Crystal  Symmetry  Case  Theory  Remark  Volume [Å³ per atom]
MgTlO6I  P312  -  r2SCAN meta-GGA  -  12
ZrNbSn  I4/mmm  +3% biaxial strain parallel to (110)  HSE06 hybrid DFT  -  22
TiPd2In  Fm-3m  -  DFT (PBEsol)  -  16
ZrNbMoIr  F-43m  -  DFT-LDA  -  16
AgAuSn8  C222  -2% biaxial strain in the (100) plane  HSE06 hybrid DFT  -  25
Pd2InF8  C2/m  -0.5% axial strain in the [010] direction  HSE06 hybrid DFT  -  14
ordered Ti0.5Hf0.5N  R-3m  -  PET-OMAD-S (machine-learned potential)  -  10
KRhS2  R-3m  -  PET-OMat-S (machine-learned potential)  -  24
MnNiO2  Cmmm  -  HSE06 hybrid DFT  doubtful  10
Zr3N2  R-3m  at 4.5 GPa  r²SCAN+SOC  -  14
Mg4SSeTe2  Amm2  -  PET-OMat-S (machine-learned potential)  -  29
GaAl2P3  Imm2  -  DFT-LDA  -  20